First-principles data

| compound | space group | case | experiment | theory | remark | result |
|---|---|---|---|---|---|---|
| C5H6N2O5 | P-1, No. 2 | 3 GPa | - | MS1 | - | CBM effective mass 3.38 m_0 |
| cubic CsPbCl3 | - | ε_biax = -3% in the (001) plane, all other strains zero | - | GW (G₀W₀@LDA) | - | theoretical bandgap 2.60 eV |
| Ta5C3P2 | R-3m, No. 166 | uniaxial [0001] strain of +3% | - | r2SCAN+SOC | - | density of electronic states g(E) within roughly 0.2 eV on either side of the Fermi level 0.257 states/eV per atom |
| Mg3Y4Co2 | P2/m | +1.5% uniaxial strain along [100] | - | DFT (r2SCAN) | - | lattice constant a 7.642 Å; length of lattice vector b 3.677 Å; c-axis length 8.211 Å; calculated density 4.198 g/cc; nearest-neighbor distance averaged over all atoms 2.769 Å; minimum first-shell coordination distance d_min of Y 2.674 Å |
| ordered CdS0.25Se0.75 | P3m1, No. 156 | - | - | PET-OMat-S (machine-learned potential) | - | atomic volume 28.9 Å³/atom |
| BaNi2Ga5 | Immm | - | - | DFT (PBEsol) | - | atomic volume 17.8 Å³/atom |
| ScCoBC | Pm, No. 6 | Pm ordering, 33% unlike pairs | - | DFT (PBEsol) | - | atomic volume 10.7 Å³/atom |
| NbFeAs | P-62m, No. 189 | - | - | SevenNet-0 (machine-learned potential) | not the ground state | E_form -0.42 eV/atom |
| ordered In0.4Sc0.2Al0.4N | I-4m2, No. 119 | - | - | r2SCAN+rVV10 | - | mh* (harmonic average over directions) 0.883 m_0 |
| VNb2Mn3 | I4/mmm | - | - | MACE-MPA-0 (machine-learned potential) | - | lowest zone-centre optic mode frequency (negative when imaginary) 90.35 cm-1 |
| BaAl2ZrO6 | P21/c, No. 14 | (001) in-plane biaxial strain of -1.2% | - | DFT (PBEsol) | - | atomic volume 13.4 Å³/atom |
| Cu3N | Pm-3m | +1.6% biaxial strain in the (110) plane | unstrained Cu3N (anti-ReO3, Pm-3m): optical gap = 1.92 eV (UV-vis absorption) | DFT (r2SCAN) | - | theoretical bandgap 0.19 eV |
| SrLi2O2 | I41/amd, No. 141 | - | - | MACE-MPA-0 (machine-learned potential) | - | B0 61 GPa |
| BaZn2O3 | Immm, No. 71 | - | - | DFT (r2SCAN) | - | atomic volume 13.3 Å³/atom |
| monoclinic CaC2-III | - | - | CaC2 (C11, I4/mmm): formation enthalpy = -59.8 kJ/mol, or -0.207 eV/atom (298 K) | PET-MAD-S 1.6 (machine-learned potential) | - | E_form -0.21 eV/atom |
| GdCoGe3 | Pmn21, No. 31 | - | - | PET-OMat-S (machine-learned potential) | - | Debye temperature (elastic) 314.9 K |